Relaxed structures from a DFT study of these cases:
- As on Si's site with added H near the interface of HfO2/SiO2 on Si0.75Ge0.25(001) strained to Si
- As on Si's site near the interface of HfO2/SiO2 on Si0.75Ge0.25(001) strained to Si

They can include metastable forms and reference structures, such as a clean host or a free molecule. Learned potentials proposed many of the starting structures, and made any amorphous part.

A periodic cell (AsGe22H5Hf33O130Si99, charge +1, net moment 1 μB), relaxed in HSE06:
290
Lattice="10.8885 0 0 0 10.8885 0 1.0626 -0.3853 38.1647" pbc="T T T"
O 2.841 2.768 0.116
Si 4.046 3.861 0.226
O 8.309 8.147 0.164
Si 9.477 9.274 0.203
Si 1.595 1.748 0.329
Si 1.997 7.065 0.286
Si 4.066 9.396 0.271
Si 7.204 6.988 0.401
Si 7.497 1.805 0.49
Si 9.133 3.568 0.49
Ge 2.826 0.059 1.538
Si 0.244 8.14 1.495
Si 8.514 0.055 1.63
Si 5.674 2.778 1.609
Si 3.069 5.512 1.629
Ge 5.58 8.184 1.623
Ge 8.301 5.392 1.729
Ge 0.059 2.753 1.761
Si 4.292 1.376 2.928
Si 9.809 6.792 2.948
Ge 1.551 4.218 2.979
Si 1.516 9.524 2.96
Ge 7.013 9.619 2.955
Si 6.911 4.096 3.124
Si 4.33 6.808 3.102
Si 9.76 1.293 3.17
Ge 2.923 2.739 4.335
Ge 8.397 8.161 4.324
Si 5.606 0.043 4.357
Si 8.34 2.719 4.408
Si 0.196 5.509 4.418
Si 2.906 8.203 4.352
Si 0.255 -0.046 4.455
Si 5.649 5.476 4.499
Si 6.968 1.373 5.725
Si 1.561 6.857 5.73
Si 9.735 9.519 5.75
Si 4.278 9.55 5.748
Si 1.581 1.37 5.783
Si 4.254 4.105 5.755
Si 9.728 4.098 5.756
Si 7.039 6.835 5.802
Si 2.955 0.041 7.14
Ge 8.349 0.012 7.098
Si 0.2 2.734 7.131
Ge 5.599 2.714 7.116
Ge 2.907 5.484 7.123
Si 8.407 5.477 7.144
Ge 11.061 8.148 7.144
Si 5.652 8.198 7.137
Si 9.727 1.368 8.493
Si 1.542 4.11 8.502
Ge 6.989 4.119 8.501
Si 4.309 6.822 8.509
Si 7.005 9.548 8.521
Ge 1.558 9.568 8.516
Si 4.281 1.368 8.558
Si 9.717 6.8 8.572
Si 5.663 0.011 9.9
Si 11.018 0.002 9.879
Ge 8.351 2.711 9.913
Si 2.917 2.777 9.859
Si 5.638 5.478 9.902
Si 11.108 5.45 9.901
Ge 2.955 8.171 9.92
Si 8.355 8.203 9.895
Si 1.527 1.389 11.105
Si 9.736 4.099 11.225
Si 6.964 6.868 11.23
Si 7.03 1.292 11.334
Si 4.246 4.16 11.274
Si 1.557 6.806 11.294
Si 4.362 9.541 11.266
Si 9.684 9.544 11.323
Ge 2.929 0.082 12.459
Ge 11.04 2.645 12.532
Ge 8.466 5.608 12.536
Si 11.108 8.197 12.646
As 5.592 2.688 12.709
Si 2.949 5.537 12.699
Ge 5.665 8.177 12.737
Si 8.321 -0.057 12.8
H 7.53 4.712 13.514
Ge 1.533 4.068 13.869
Si 1.637 9.596 13.858
Si 9.749 1.302 14.043
Si 4.213 1.276 14.064
Si 9.779 6.885 14.061
Si 4.22 6.903 14.175
Ge 7.013 9.482 14.347
Si 6.545 3.643 14.682
Si 2.62 2.524 15.229
Si 10.853 5.179 15.204
Si 0.536 0.175 15.282
Si 3.236 8.764 15.346
Si 8.665 2.856 15.386
Si 5.046 10.397 15.389
Si 5.75 5.726 15.508
Si 8.233 7.771 15.607
O 1.558 1.379 15.695
O 9.681 4.11 15.684
O 7.105 6.603 15.727
H 0.708 5.737 16.347
O 3.048 3.31 16.572
O 11.182 10.256 16.683
H 5.281 -0.02 16.782
O 8.317 2.082 16.776
O 2.451 8.659 16.805
O 5.083 5.558 16.977
O 8.842 7.991 17.11
Si 1.254 9.372 17.674
O 6.552 3.621 17.884
Si 2.611 3.36 18.136
Si 7.892 2.738 18.202
O 10.067 5.903 18.176
O 1.102 3.987 18.265
Si 5.354 4.652 18.29
O 11.179 8.261 18.331
Si 9.767 7.48 18.365
O 2.669 1.869 18.717
O 9.253 3.493 18.683
O 3.889 4.143 18.785
O 1.939 10.258 18.832
Si 10.539 4.5 18.858
O 7.361 1.621 19.211
O 6 5.51 19.483
Si 2.059 0.746 19.694
O 8.997 7.739 19.785
O 0.567 1.272 20.062
O 6.65 10.112 20.143
Si 7.51 0.582 20.437
O 10.752 4.748 20.417
O 9.114 0.309 20.546
O 2.93 0.573 21.029
Si 6.397 5.177 21.018
Si 10.374 1.044 21.217
O 7.833 4.52 21.289
Si 9.195 7.991 21.385
Hf 5.995 8.82 21.477
O 5.28 4.16 21.629
O 6.385 6.667 21.673
O 10.372 8.944 21.732
O 3.253 5.763 21.835
O 7.091 1.202 21.851
Hf 9.722 4.471 22.025
O 4.153 8.232 22.02
O 10.031 2.424 22.063
O 9.312 6.584 22.235
O 7.857 8.577 22.2
O 2.857 3.148 22.343
O 1.56 7.71 22.307
Si 3.884 4.375 22.376
O 10.994 0.271 22.498
Si 3.021 7.197 22.531
O 5.398 10.274 22.756
Hf 3.144 1.038 22.953
O 11.285 4.818 23.329
Hf 0.693 9.234 23.282
O 2.583 9.962 23.443
Hf 7.58 6.654 23.504
Hf 6.578 0.847 23.73
O 4.893 1.947 23.758
O 1.577 1.815 23.875
O 3.832 4.612 24.025
O 6.474 5.026 23.991
Hf 10.43 1.539 24.125
O 8.859 4.875 24.116
O 8.405 1.993 24.185
O 3.352 7.225 24.203
O 5.879 7.624 24.208
Hf 4.434 9.203 24.304
Hf 1.841 3.827 24.353
O 11.465 7.829 24.817
Hf 10.426 6.039 24.911
O 10.637 10.607 24.9
O 8.732 7.451 24.957
O 6.213 10.153 25.076
O 3.707 0.332 25.227
Hf 7.497 3.617 25.185
Hf 5.042 5.928 25.157
O 11.005 3.064 25.425
O 1.376 5.485 25.634
O 6.575 1.679 25.713
Hf 4.537 2.194 25.886
O 2.71 3.002 26.06
O 5.582 4.013 26.09
Hf 2.154 7.318 26.178
O 3.706 8.777 26.197
O 6.698 6.268 26.492
O 3.755 6.033 26.673
O 8.602 9.769 26.695
O 9.784 5.996 26.78
Hf 6.816 -0.252 26.941
O 1.451 0.771 27.02
Hf 8.297 7.584 26.959
O 1.275 9.117 27.037
Hf 10.522 10.427 26.956
O 7.984 3.755 27.078
Hf 3.012 10.471 27.08
O 9.926 1.456 27.207
Hf 0.931 2.708 27.331
O 4.689 0.888 27.514
O 6.507 8.808 27.732
Hf 6.508 4.917 28.064
O 1.94 6.9 28.233
O 9.969 7.932 28.193
O 7.26 1.134 28.359
O 10.383 3.911 28.37
Hf 8.869 2.496 28.546
O 2.24 3.779 28.485
O 4.907 3.667 28.62
Hf 3.372 5.465 28.654
O 8.019 6.173 28.714
Hf 9.951 5.853 28.918
O 5.213 6.386 29.013
O 2.764 9.715 29.037
O 10.619 10.326 29.034
Hf 0.828 8.507 29.141
Hf 5.593 1.88 29.368
O 0.919 1.863 29.52
O 7.294 3.463 29.574
Hf 5.768 8.321 29.56
O 5.401 10.469 29.806
O 3.731 1.501 30.065
O 11.064 6.932 30.279
O 9.265 1.869 30.435
Hf 2.354 2.962 30.366
O 2.895 5.098 30.539
O 7.38 8.206 30.543
Hf 10.89 0.48 30.746
Hf 3.609 10.358 30.683
O 9.538 4.645 30.918
O 0.899 9.353 31.048
O 4.408 8.472 31.061
O 5.853 2.488 31.408
Hf 7.926 3.233 31.562
O 1.945 0.841 31.763
O 1.061 3.681 31.824
Si 10.582 4.489 32.129
Si 7.713 8.402 32.107
O 3.507 3.38 32.225
O 7.071 4.916 32.247
Hf 11.159 7.856 32.3
O 9.877 0.09 32.44
O 2.396 7.207 32.425
O 9.17 7.841 32.371
O 7.463 9.946 32.485
Hf 2.515 5.181 32.615
Si 4.827 2.591 32.673
O 7.813 1.701 32.803
O 11.239 5.803 32.779
O 6.504 7.585 32.921
O 3.215 9.834 32.862
O 4.25 1.114 33.048
Si 8.41 0.24 33.086
Si 2.743 0.467 33.149
O 4.73 5.946 33.106
Hf 4.056 7.947 33.122
O 9.772 3.576 33.237
Si 6.377 5.935 33.25
O 5.427 3.305 34.011
O 11.194 8.703 34.098
O 1.919 0.776 34.466
O 2.436 5.19 34.579
O 8.264 0.054 34.71
O 7.187 5.836 34.664
Si 9.982 3.421 34.891
O 3.421 7.6 34.983
O 11.507 2.874 35.242
O 8.799 2.487 35.434
O 9.628 4.893 35.44
O 9.267 7.45 35.416
O 3.485 2.52 35.503
Si 5.109 2.778 35.532
Si 10.762 8.123 35.525
Si 1.953 1.946 35.591
Si 8.488 6.048 35.618
Si 2.443 6.439 35.595
Si 7.805 1.228 35.712
O 6.195 1.556 35.669
O 11.831 6.973 35.9
O 5.439 3.766 36.792
O 10.81 9.196 36.779
O 1.862 1.25 37.052
O 2.849 5.86 37.067
O 7.868 5.982 37.119
O 8.109 0.765 37.223
H 5.783 9.584 37.233
H 10.699 3.622 37.343
O 4.006 7.922 37.98
